1. clean TiN(100), bis(ethylcyclopentadienyl)ruthenium adsorbed on a full inhibitor layer of butanal (bound by butanal → C4H7O* + ½ H2; 5.6 per nm²), simulation cell cross-section 1.78 nm²: r2SCAN+rVV10 nearest-neighbor distance from the molecule's Ru to inhibitor H 3.04 Å, h(Ru) of the precursor above the uppermost heavy atom of the unperturbed layer 0.5 Å, net molecular charge in the adsorbed state (Bader partitioning) 0.02 e
2. non-crystalline HfO2 with 6.7 surface OH groups per square nanometer, reaction O-[C8H11O2Si]* + Hf(NMe2)4 → O-Hf(NMe2)3* + [C8H11O2Si]NMe2* (Hf(NMe2)4 = tetrakis(dimethylamido)hafnium) at a full inhibitor layer of trimethoxy(phenyl)silane (bound by SiPh(OMe)3 + H* → SiC8H11O2* + CH4O; 2.5 per nm²), 1.19 nm² periodic slab, gas held at 10 Pa: transition-state theory on r2SCAN+rVV10 (remark: not checked against measurements; from a constrained structure, not a true saddle; one patch of a glass that a learned potential made; with estimated vibrations) log10 of the forward prefactor in s⁻¹ at 250 °C, with the adsorbed state as the initial state 7.5, base-10 logarithm of the unimolecular rate constant from the adsorbed state in s⁻¹ at 250 °C -35.2
3. layered hexagonal (held flat) GaN with Gd on 16.7% of the cation sites, clamped to the wurtzite phase's (0001) plane at +1% biaxial strain, one quasi-random Ga40Gd8N48 cell: DFT (PBEsol) (remark: the same calculation in HSE06 missed its lab check; 4f levels left out) calculated band gap (counting any defect levels) 1.4 eV
4. bare ruthenium(0001), reaction RuO4 → RuO3* + O* at a full inhibitor layer of HCOOH (bound by HCOOH → CHO2* + ½ H2; 7.6 per nm²), 1.57 nm² periodic slab, gas held at 10 Pa: transition-state theory on rev-vdW-DF2//r2SCAN+rVV10 (remark: not checked against measurements; from a constrained structure, not a true saddle; other bonds change too; the product can fall back, so it assumes a further step that takes 1 s; the top may be a constrained point on the way into the layer; with estimated vibrations) log10 of the net rate per site in s⁻¹ at 150 °C, ignoring competing reactions -8.2, log10 of the net rate per site in s⁻¹ at 250 °C, ignoring competing reactions -9.1, log10 of the net rate per site in s⁻¹ at 350 °C, ignoring competing reactions -9.7
5. gas-phase reaction BiMe2(NHtBu) → BiMe2 + NHtBu: PBE0-D3(BJ) length of the Bi-N bond to the dissociating ligand before dissociation 2.152 Å, total bond order to the leaving ligand (Wiberg-Mayer analysis) 0.85, reciprocal of the compliance constant of the bond that breaks 204 N/m, Bader charge of the leaving ligand in the reactant -0.48 e, vertical bond dissociation energy, electronic energy only 226 kJ/mol
6. gas-phase association complex of HfCl4 and cyclo-(OSiH2OSiH2OSiH2OSiH2) preceding formation of Hf(OSiH2OSiH2OSiH2OSiH2Cl)Cl3, singlet; second reactant: a molecular model of a siloxane ring of four Si; surface modeled: silica: ωB97X-D3(BJ) Si–Cl distance (bond formed in the reaction) 3.25 Å, MBO of the Si–Cl bond that forms in the reaction 0.06
7. the gas-phase reaction AsCl2(NMe2) → AsCl2 + NMe2: PBE0-D3(BJ) length of the As-N bond to the dissociating ligand before dissociation 1.806 Å, total bond order to the leaving ligand (Wiberg-Mayer analysis) 0.99, reciprocal of the compliance constant of the bond that breaks 320 N/m, Bader charge of the leaving ligand in the reactant -0.40 e, vertical bond dissociation energy, electronic energy only 260 kJ/mol
8. Ni5Al3 (Cmmm, No. 65), Ni self-interstitial (Ni_i), Ni–Ni dumbbell at Ni site, axis close to ⟨001⟩, lattice setting a < b: PBEsol + dilute-defect thermodynamics (remark: not checked against measurements) effective formation energy at 300 °C in the stoichiometric crystal 3.81 eV, effective formation energy at 300 °C with 0.2 at.% excess Al 3.97 eV, effective formation energy at 300 °C with 0.2 at.% excess Ni 3.64 eV